{"formula": "HfNi2Si2", "sg": "I4/mmm", "case": "at 10 GPa", "xc": "SCAN", "calculated band gap [eV]": 0.0}
{"formula": "TaNiSi", "sg": "P-62m, #189", "case": "lattice fixed to that of ZrNiSi", "xc": "hybrid DFT (HSE06)", "calculated band gap [eV]": 0.0}
{"formula": "BiCuSeO", "sg": "P4/nmm, #129", "case": "(001)-plane biaxial strain: +1.5%, cell clamped out of plane", "xc": "hybrid DFT (HSE06)", "calculated band gap [eV]": 1.0, "experiment": "unstrained BiCuSeO (ZrCuSiAs type, P4/nmm): band gap = 0.8 eV"}
{"formula": "NaH3N3C3O3Cl", "sg": "R3m, #160", "xc": "hybrid DFT (HSE06)", "calculated band gap [eV]": 6.4}
{"formula": "ordered Sn0.5Ge0.2Si0.3", "sg": "Imm2, #44", "case": "ε_biax = -2.4% in the (100) plane", "xc": "DFT (LDA)", "calculated band gap [eV]": 0.0}
{"formula": "Ti2VMo2", "sg": "R-3m, #166", "xc": "BLYP", "calculated band gap [eV]": 0.0}
{"formula": "AlRhF6", "sg": "R-3, #148", "xc": "hybrid DFT (HSE06)", "calculated band gap [eV]": 4.4}
{"formula": "AlB2-type VB2", "sg": "P6/mmm", "xc": "rSCAN", "calculated band gap [eV]": 0.0, "experiment": "band gap = 0 eV (a metal, no gap)"}